alpha-Zn3P2, point defect Li_i (q = 0), periodic cell with 40 atoms / r2SCAN meta-GGA / calculated max. energy gap near EF 0.638 eV / calculated HOMO-LUMO gap 0.000 eV [experiment: undoped Zn3P2 (P42/nmc): band gap 1.5 eV]